Computed values

Be1 Se1 Te3 Zn3 [Pmm2] | PBEsol | V/N 25 Å3/atom
Au1 Nb1 Ti1 [P-3m1] | LDA | V/N 16 Å3/atom
Cu3Ir4Sn2 [P-3m1] | HSE06 | V/N 15 Å3/atom
MgCu [Cmcm] | PBEsol | V/N 16 Å3/atom